At the DFT (r2SCAN) level, a neutral W vacancy defect in A15 W3Si (Pm-3n, #223) (32-atom cell, Si-rich) shows an E_f of 1.71 eV.